We ran r²SCAN on Pb4Rh6O19 (I23) and found that its cell volume per atom is 12.9 A^3/atom. When CaLaCo2Al4 (P21/m) is calculated with PBEsol, the magnetic moment is 0.00 μ_B/atom. When Mo4ErNa5O16 (I41/a) is calculated with r²SCAN (remark: 4f moments left out), the magnetic moment is 0.00 μ_B/atom. We ran r2SCAN+rVV10 on NaPtAsS2 (P21) and found that its formation energy from the elements is -0.76 eV/atom. When a neutral Ni vacancy in NiRuSb6 (Pn-3) is calculated with r²SCAN, the change in net magnetic moment per vacancy is 0.00 Bohr magnetons. We ran r²SCAN on Ni9SiB2 (Pnma) and found that its formation energy from the elements is -0.25 eV/atom. We ran r2SCAN+rVV10 on Zn11Mg3O14 (P3) and found that its cell volume per atom is 11.7 A^3/atom. When Nb7Ti5Tl6O30 (Cm) is calculated with r²SCAN, the mass per unit volume is 6.04 g/cm³, the decomposition energy (negative if stable) is 14 meV/atom, the E_coh is 6.13 eV/atom and the DOS at the Fermi level is 0.13 per eV per atom. When TiBe2N2 (P63/mmc) is calculated with r²SCAN, the modulus of rigidity (G) is 218 GPa and the Young modulus is 505 GPa. We ran r²SCAN on Ga3CuLa2 (P-6m2) and found that its mean E_vac for a set of vacancies is 1.77 eV. We ran r²SCAN on Ga14O20S (P-1) and found that its formation energy from the elements is -2.00 eV/atom. We ran DD-r2SCANH with spin-orbit coupling on IrAsTe (P213) and found that its computed VBM–CBM gap is 1.27 eV. We ran r²SCAN on AlW6Ge (Pmma) and found that its formation energy from the elements is -0.01 eV/atom. When TiRhGdO5 (Pbam) is calculated with r2SCAN+U, the cell volume per atom is 11.9 A^3/atom. When Ga2Zr (Imma) is calculated with r²SCAN, the bulk modulus B is 119 GPa. We ran r2SCAN+rVV10 on KH2S3 (P-1) and found that its cell volume per atom is 20.6 A^3/atom.